{"compound": "Bi₂SnO₅", "space_group": "Pnma", "method": "r²SCAN", "mean Bi Bader volume [Å^3]": 19.6, "mean Sn Bader volume [Å^3]": 10.2, "mean O Bader volume [Å^3]": 14.6}
{"compound": "SrMnCl5", "space_group": "C2/c", "method": "r²SCAN+U+rVV10", "mean Sr Bader volume [Å^3]": 19.4, "mean Mn Bader volume [Å^3]": 9.6, "mean Cl Bader volume [Å^3]": 30.3}
{"compound": "CeYZn₂As₂O₂", "space_group": "P4mm", "method": "r²SCAN", "mean Ce Bader volume [Å^3]": 18.7, "mean Y Bader volume [Å^3]": 14.2, "mean Zn Bader volume [Å^3]": 13.9, "mean As Bader volume [Å^3]": 28.0, "mean O Bader volume [Å^3]": 13.0}
{"compound": "Fe₆IrPt₅", "space_group": "Immm", "method": "r²SCAN", "mean Fe Bader volume [Å^3]": 9.8, "mean Ir Bader volume [Å^3]": 17.6, "mean Pt Bader volume [Å^3]": 17.9}
{"compound": "Ca₃CoN₃", "space_group": "Cmcm", "method": "r²SCAN", "mean Ca Bader volume [Å^3]": 12.9, "mean Co Bader volume [Å^3]": 16.0, "mean N Bader volume [Å^3]": 16.8}
{"compound": "Ba2CuMnAl2F14", "space_group": "C2/c", "method": "r²SCAN+U", "mean Ba Bader volume [Å^3]": 22.9, "mean Cu Bader volume [Å^3]": 8.9, "mean Mn Bader volume [Å^3]": 10.0, "mean Al Bader volume [Å^3]": 3.0, "mean F Bader volume [Å^3]": 13.0}
{"compound": "BiV5O10", "space_group": "P1", "method": "r²SCAN+U", "mean Bi Bader volume [Å^3]": 24.5, "mean V Bader volume [Å^3]": 7.3, "mean O Bader volume [Å^3]": 12.2}
{"compound": "Y₂Ni₃IrAs₄", "space_group": "P4̄m2", "method": "r²SCAN", "mean Y Bader volume [Å^3]": 15.0, "mean Ni Bader volume [Å^3]": 13.1, "mean Ir Bader volume [Å^3]": 20.8, "mean As Bader volume [Å^3]": 18.4}
{"compound": "Ba₃PdZn₃", "space_group": "C2/m", "method": "r²SCAN", "mean Ba Bader volume [Å^3]": 32.3, "mean Pd Bader volume [Å^3]": 27.9, "mean Zn Bader volume [Å^3]": 30.2}
{"compound": "ZrN", "space_group": "P6₃/mmc", "method": "r²SCAN", "mean Zr Bader volume [Å^3]": 12.1, "mean N Bader volume [Å^3]": 12.1}
{"compound": "AgNiTiS3", "space_group": "P21/m", "method": "r²SCAN", "mean Ag Bader volume [Å^3]": 19.5, "mean Ni Bader volume [Å^3]": 11.5, "mean Ti Bader volume [Å^3]": 8.9, "mean S Bader volume [Å^3]": 22.6}
{"compound": "LaPtAuSn₂", "space_group": "P4/nmm", "method": "r²SCAN", "mean La Bader volume [Å^3]": 23.6, "mean Pt Bader volume [Å^3]": 26.6, "mean Au Bader volume [Å^3]": 25.1, "mean Sn Bader volume [Å^3]": 20.9}
{"compound": "BaGaSb₃", "space_group": "Cc", "method": "r²SCAN+rVV10", "mean Ba Bader volume [Å^3]": 29.9, "mean Ga Bader volume [Å^3]": 22.4, "mean Sb Bader volume [Å^3]": 39.2}
{"compound": "ScInCl₄", "space_group": "Pbcn", "method": "r²SCAN+rVV10", "mean Sc Bader volume [Å^3]": 9.7, "mean In Bader volume [Å^3]": 32.1, "mean Cl Bader volume [Å^3]": 32.7}
{"compound": "La2MnCuN", "space_group": "P4/mmm", "method": "r²SCAN", "mean La Bader volume [Å^3]": 23.1, "mean Mn Bader volume [Å^3]": 18.4, "mean Cu Bader volume [Å^3]": 26.1, "mean N Bader volume [Å^3]": 12.9}
{"compound": "Sr₂Pd₈P", "space_group": "Amm2", "method": "r²SCAN", "mean Sr Bader volume [Å^3]": 17.6, "mean Pd Bader volume [Å^3]": 19.3, "mean P Bader volume [Å^3]": 15.5}
{"compound": "LaRh₂As₂", "space_group": "I4/mmm", "method": "r²SCAN", "mean La Bader volume [Å^3]": 22.0, "mean Rh Bader volume [Å^3]": 17.4, "mean As Bader volume [Å^3]": 19.3}
{"compound": "YPd₅Ga₇", "space_group": "Imm2", "method": "r²SCAN", "mean Y Bader volume [Å^3]": 15.7, "mean Pd Bader volume [Å^3]": 18.1, "mean Ga Bader volume [Å^3]": 15.1}
{"compound": "VNiAl₂", "space_group": "P4/mmm", "method": "r²SCAN", "mean V Bader volume [Å^3]": 14.0, "mean Ni Bader volume [Å^3]": 18.6, "mean Al Bader volume [Å^3]": 10.0}
{"compound": "NdPtAl", "space_group": "Pnma", "method": "r²SCAN", "mean Nd Bader volume [Å^3]": 19.5, "mean Pt Bader volume [Å^3]": 32.8, "mean Al Bader volume [Å^3]": 10.4}
{"compound": "Pr₂Hf₂O₅S₂", "space_group": "I4/mmm", "method": "r²SCAN", "mean Pr Bader volume [Å^3]": 17.3, "mean Hf Bader volume [Å^3]": 10.9, "mean O Bader volume [Å^3]": 16.2, "mean S Bader volume [Å^3]": 25.5}
{"compound": "La2RuPN", "space_group": "P4/nmm", "method": "r²SCAN", "mean La Bader volume [Å^3]": 23.5, "mean Ru Bader volume [Å^3]": 15.3, "mean P Bader volume [Å^3]": 19.1, "mean N Bader volume [Å^3]": 18.2}
{"compound": "YPtAuGa₂", "space_group": "P4/nmm", "method": "r²SCAN", "mean Y Bader volume [Å^3]": 16.2, "mean Pt Bader volume [Å^3]": 26.2, "mean Au Bader volume [Å^3]": 23.6, "mean Ga Bader volume [Å^3]": 14.6}
{"compound": "YSeF", "space_group": "P2₁/m", "method": "r²SCAN", "mean Y Bader volume [Å^3]": 14.0, "mean Se Bader volume [Å^3]": 36.6, "mean F Bader volume [Å^3]": 13.6}
{"compound": "FeCu₅", "space_group": "C2/m", "method": "r²SCAN", "mean Fe Bader volume [Å^3]": 11.3, "mean Cu Bader volume [Å^3]": 11.7}
{"compound": "NaAgC₂", "space_group": "P4/mmm", "method": "r²SCAN", "mean Na Bader volume [Å^3]": 9.7, "mean Ag Bader volume [Å^3]": 30.3, "mean C Bader volume [Å^3]": 16.7}
{"compound": "CuSnAs₂", "space_group": "I4̄2d", "method": "r²SCAN", "mean Cu Bader volume [Å^3]": 15.8, "mean Sn Bader volume [Å^3]": 25.0, "mean As Bader volume [Å^3]": 27.2}
{"compound": "La2Ni2Ga3", "space_group": "C2/m", "method": "r²SCAN", "mean La Bader volume [Å^3]": 23.2, "mean Ni Bader volume [Å^3]": 16.4, "mean Ga Bader volume [Å^3]": 18.6}
{"compound": "Ga₂TeSeS", "space_group": "Cc", "method": "r²SCAN+rVV10", "mean Ga Bader volume [Å^3]": 14.9, "mean Te Bader volume [Å^3]": 38.1, "mean Se Bader volume [Å^3]": 30.3, "mean S Bader volume [Å^3]": 28.1}
{"compound": "KAu₂PuBr₈", "space_group": "P1̄", "method": "r²SCAN+rVV10", "mean K Bader volume [Å^3]": 21.3, "mean Au Bader volume [Å^3]": 28.2, "mean Pu Bader volume [Å^3]": 19.0, "mean Br Bader volume [Å^3]": 36.2}
{"compound": "KTiVCl₆", "space_group": "C2/c", "method": "r²SCAN+U+rVV10", "mean K Bader volume [Å^3]": 21.6, "mean Ti Bader volume [Å^3]": 9.6, "mean V Bader volume [Å^3]": 11.3, "mean Cl Bader volume [Å^3]": 31.7}
{"compound": "Sc6NiGa3", "space_group": "P21/m", "method": "r²SCAN", "mean Sc Bader volume [Å^3]": 13.0, "mean Ni Bader volume [Å^3]": 29.1, "mean Ga Bader volume [Å^3]": 29.2}